Simulation summary

- polar orthorhombic (Pca21) ZrO2 with La on 6.25% of the cation sites and compensating vacancies on 1.56% of the O sites, (111) film at +1% biaxial strain, one quasi-random Zr30La2O63 cell, uniform polarization reversal through the tetragonal structure: DFT (PBEsol) (remark: not checked against measurements; the tetragonal structure is distorted) switching barrier 39.6 meV per formula unit, energy of the reversed state relative to the start, with the dopants left in place 32.5 meV per formula unit, spontaneous polarization (half the charge switched along c) 44.6 μC/cm²
- V_O defect in amorphous In-Si-Zn oxide, In/Si/Zn = 3/1/2, site-averaged (3 sites), O site coordinated by 2 In + 1 Zn: hybrid DFT (HSE06) (remark: a learned potential made the glass; not checked against measurements; the RPA puts such levels lower in energy; leaves out sites that trap nothing; some of its traps are shallow in r2SCAN, and may ionise in a larger cell) transition level below conduction band (+2/0) -0.07 eV, transition level below conduction band (+2/0, after any downhill hop at each charge) -0.09 eV, transition level below conduction band (+2/0, with both charges kept at one site) 0.01 eV
- S-doped GaSb (F-43m, 6.25% of Sb sites substituted, 1.1×10²¹ cm⁻³), periodic dopant array, charge state q = 0, cell fixed to the undoped r2SCAN+rVV10 lattice, no SOC: TASK on r2SCAN geometries (remark: the same calculation in HSE06 missed its lab check) calculated change in the band gap on doping (between the host-like band edges) -0.302 eV
- zinc-blende Si0.5Ge0.5, Ni substitutional on Si, an ordered alloy, charge -2, spin 1, about C3v symmetry, nucleus: Ni with 4 Ge at 2.33 Å, part of the defect and with the most spin: r2SCAN on HSE06 geometries (remark: transition-metal guests' couplings missed their lab check; much of the isotropic part may be the PAW potential's error; the orbital term is left out, and may be large) isotropic ⁶¹Ni hyperfine coupling a 13.7 MHz
- zinc-blende aluminium phosphide, Pt interstitial defect: r2SCAN with HSE06 band edges (remark: a lower state may be missing; a charge may not be stable) highest stable charge 2 e
- the gas-phase protolysis CuI + (CH3)2NNH2 → Cu(CH3N(CH3)NH) + HI: collision-limit rate theory on CCSD(T)//ωB97X-D3(BJ) (remark: the same calculation in ωB97M-V missed its lab check on rates; no saddle was found, and the real rate may be far lower; the pair may be trapped as a complex) log10 of an upper bound on the rate constant in cm³ molecule⁻¹ s⁻¹ (100 °C, high-pressure limit) -30.6, log10 of an upper bound on the rate constant in cm³ molecule⁻¹ s⁻¹ (200 °C, high-pressure limit) -26.2, log10 of an upper bound on the rate constant in cm³ molecule⁻¹ s⁻¹ (300 °C, high-pressure limit) -23.3, log10 of an upper bound on the rate constant in cm³ molecule⁻¹ s⁻¹ (400 °C, high-pressure limit) -21.3
- methylated silica glass (SiCOH) with three Si atoms per methyl group (simulation cell Si30C10O55H30), reaction Si-O + H2S → Si-SH + H-O of one molecule with one Si-O bond, at a typical Si–O–Si linkage of 136°, breaking bond 1.62 Å, target Si bonded to 4 O, leaving O to 2 Si: PBE0-D3(BJ) on r2SCAN+rVV10 geometries (remark: not checked against measurements; the glass is a bond-switching model) energy of the molecule beside the bond before it reacts (relative to the free gas and the empty glass) -0.46 eV
- Sn adatom on Ag(100): DFT (PBEsol) (remark: the same calculation in r2SCAN+rVV10 missed its lab check on barriers) hopping diffusion barrier in the easiest direction 0.626 eV, barrier for exchange with a surface atom 0.612 eV